Simulation summary

## Ti2Al3Pt3 (space group R-3m, No. 166), 2:2 superlattice
DFT (PBEsol) results
formation energy: -0.7 eV/atom